## trigonal Mo2SSe3 in P3m1
GFN1-xTB (tight binding) results
remark: doubtful: it relaxed to a cell whose proportions differ from the given one's by over 8%
calculated largest energy gap near the Fermi level: 0.797 eV
calculated gap between the highest occupied and lowest unoccupied levels: 0.797 eV

## rhombohedral Ba3SeO6 in R-3, Cs atom occupying a Ba lattice site (6-fold site), site fraction 1/9
PBEsol+D3(BJ) results
total spin magnetic moment of the cell: 0.988 Bohr magnetons
maximum atom-resolved spin moment: 0.090 Bohr magnetons

## GdTe2 in P4/nmm
HSE06 results
calculated energy band gap: 0.00 eV

## Sr3TiAl2O9 in P-3m1, Zn substituting for Al, 1 in 6
r²SCAN results
density of states within about 0.4 eV of the Fermi energy: 0.596 states/eV per atom

## trigonal HfNbWC3 in P3m1, (11-20) surface plane, thickness t = 4.7 Å
vdW-DF2 results
E_vac − E_F: 4.48 eV

## monoclinic In5N2As3 in Cm, Si atom occupying a N lattice site, site fraction 1/6
r²SCAN+SOC results
remark: doubtful: it includes the strain energy of another functional's geometry
substitution energy: 0.75 eV

## tetragonal HfO2, (101) surface plane, thickness t = 8.8 Å
LDA results
remark: doubtful: it includes the strain energy of another functional's geometry
surface energy σ: 1.60 J/m²

## BiSb2GaTe6 in P1, neutral Te-on-Sb antisite (site 2 of 2), 30-atom cell, from the pure elements
rVV10 results
ΔE_f: 0.57 eV

## monoclinic TaW2Mo8 in C2/m, (110) surface plane, thickness t = 4.1 Å
HSE06 results
calculated energy band gap: 0.00 eV

## SiGe in R3, Co substituting for Si (site 3 of 4), 1 in 24
HSE06 results
remark: doubtful: it includes the strain energy of another functional's geometry
substitution energy: 1.74 eV

## stishovite (SiO2) in P42/mnm, (110) surface, 8.9 Å film
GGA-PBEsol results
ionisation energy: 7.75 eV
measured: SiO2 (amorphous): ionisation energy = 9.4 eV

## In2MnMoO6 in R3
OFR2 results
net spin moment: 0.70 μ_B/atom

## rhombohedral VMo6 in R-3m, (0001) surface plane, thickness t = 12.6 Å
r²SCAN results
E_vac − E_F: 3.97 eV

## monoclinic Zr3InC in C2/m, (110) surface plane, thickness t = 8.4 Å
LDA results
remark: doubtful: it includes the strain energy of another functional's geometry
surface energy σ: 1.98 J/m²

## tetragonal YFeIrSi2 in I-4m2, Mn atom occupying a Fe lattice site, site fraction 1/5
SCAN+rVV10 results
remark: doubtful: it includes the strain energy of another functional's geometry
substitution energy: -0.30 eV

## monoclinic Hf3Se4 in C2/m, (010) surface plane, thickness t = 8.9 Å
HSE06 results
remark: doubtful: it includes the strain energy of another functional's geometry
surface energy σ: 0.80 J/m²

## tetragonal Sr2Ca2Mg in I4/mmm, (100) surface plane, thickness t = 4.2 Å
GGA-PBEsol results
average nearest-neighbor distance: 3.659 Å
slab thickness d between the centres of the outermost atoms: 2.558 Å
min. internuclear distance: 3.621 Å

## Y2RuAgC in P4/mmm, Ta substituting for Y, 1 in 12
r²SCAN+SOC results
density of states within about 0.4 eV of the Fermi energy: 0.413 states/eV per atom

## rhombohedral CaGaBSnO6 in R3
r²SCAN results
static dielectric constant ε_0: 11.2

## MgIn2SnO6 in R3
OFR2 results
remark: doubtful
hole effective mass (harmonic mean over directions): 1.784 m_e

## hexagonal YPdZn in P-62m, (10-10) surface plane, thickness t = 12.5 Å
r²SCAN results
density of states within about 0.2 eV of the Fermi energy: 0.739 states/eV per atom

## cubic MgRuNiAl in F-43m, (110) surface plane, thickness t = 4.2 Å
HSE06 results
E_vac − E_F: 3.93 eV

## trigonal SnPt3S4Se4 in P-3m1
PET-OMat-S+D3(BJ) (machine-learned potential) results
remark: doubtful: it relaxed to a cell whose proportions differ from the given one's by over 8%
compression modulus: 57 GPa

## reidite (ZrSiO4), Mg atom occupying a Zr lattice site, site fraction 1/8
r²SCAN+D3(BJ) results
substitution energy: 8.21 eV